First-principles data

r2SCAN meta-GGA run on Ag4SbSe5 (I4/m) finished: worst-axis ρ0λ = 24.7 ×10⁻¹⁶ Ω m²
r2SCAN meta-GGA run on BaCu2Sn2 intermetallic (I4/mmm) finished: Sn 5p electron count per atom (filled states) = 3.4, mean energy of the filled tin 5p states measured from the Fermi level = -2.38 eV
r2SCAN meta-GGA run on RuRhAl2 intermetallic (Fm-3m) finished: theoretical energy band gap = 0.00 eV
r²SCAN+rVV10 run on Cs2MnTiS4 (cesium manganese titanium sulfide) (Fddd) finished: total magnetic moment per atom = 0.00 μB per atom
r2SCAN meta-GGA run on TaRhGa intermetallic (P-62m) finished: volume per atom = 15.2 Å³/atom
r²SCAN+rVV10 run on C10H8N6 (P21) finished: electron DOS effective mass = 2.7 mₑ, effective density of states at the conduction band edge at 300 K = 1.1e+20 cm⁻³, energy separation to the next conduction band = 0.02 eV, hole mass = 7.1 mₑ, density of states effective mass of holes = 8.6 mₑ, VB effective density of states at 300 K = 6.3e+20 cm⁻³
r2SCAN meta-GGA run on GaCr5S8 (gallium chromium sulfide) (Cm) finished: VB effective density of states at 300 K = 9.4e+19 cm⁻³, ΔE to next VB (same spin) = 0.06 eV, magnitude of the VBM offset between spin channels = 0.04 eV
r2SCAN meta-GGA run on Y2Ir5InB2 (P4/mbm) finished: mean Bader charge on yttrium atoms = 1.76 e, mean Bader charge on iridium atoms = -0.85 e, mean Bader charge on indium atoms = 0.65 e, mean Bader charge on boron atoms = 0.04 e
r2SCAN meta-GGA run on FeRhSb4 (iron rhodium antimonide) (P-1) finished: Vzz(Fe) = -5.60 ×10²¹ V/m², EFG asymmetry parameter η at the Fe site = 0.09, Vzz(Rh) = -3.40 ×10²¹ V/m², EFG asymmetry parameter η at the Rh site = 0.97
r²SCAN+rVV10 run on hafnium molybdate (HfMo2O8) (P-3m1) finished: mh (∥ ab) = 3.9 mₑ, c-axis hole effective mass = 4.6 mₑ
r²SCAN+U run on SrCoRhO6 (strontium cobalt rhodium oxide) (P1) finished: 44 component of the elastic stiffness tensor in Voigt notation = 43.5 GPa, 55 component of the elastic stiffness tensor in Voigt notation = 42.0 GPa, 66 component of the elastic stiffness tensor in Voigt notation = 57.8 GPa, 14 component of the elastic stiffness tensor in Voigt notation = -0.3 GPa, 15 component of the elastic stiffness tensor in Voigt notation = 19.2 GPa, 16 component of the elastic stiffness tensor in Voigt notation = 7.3 GPa
r2SCAN meta-GGA run on RhIrAl2 intermetallic (P4/mmm) finished: unscreened Drude plasma energy = 4.54 eV, minimum unscreened plasma energy over polarizations = 4.46 eV, energy of the lowest plasmon mode = 20.13 eV, αs (opaque sample) = 48 %, daylight transmittance of a 10 nm film = 33 %, spectral width of the hyperbolic regime = 0.00 eV
r²SCAN+rVV10 shifted to the HSE06 gap run on PaBr3Cl (Cmcm) finished: direct-transition absorption onset at α = 1 × 10⁴ cm⁻¹ = 3.44 eV, theoretical offset of the absorption onset above the band gap = 0.50 eV, direct-transition absorption onset at α = 10 × 10⁴ cm⁻¹ = 5.59 eV, 589 nm absorption coefficient due to k-conserving transitions = 0.00 per μm, η_max of an ideal 0.5 μm thick solar cell (direct transitions only) = 1.0 %
r2SCAN meta-GGA run on TbNi4Au intermetallic (F-43m) finished: real part of the dielectric function at 633 nm = -9.6, ε2 at 633 nm = 26
r2SCAN meta-GGA run on Hf2FeSi2 (hafnium iron silicide) (P4/mbm) finished: Vzz(Si) = -1.81 ×10²¹ V/m², EFG asymmetry parameter η at the Si site = 0.90
r2SCAN meta-GGA run on Ba8Pd2In3 intermetallic (C2/m) finished: worst-axis ρ0λ = 51.4 ×10⁻¹⁶ Ω m², charge-current spin polarization Pj = -13 %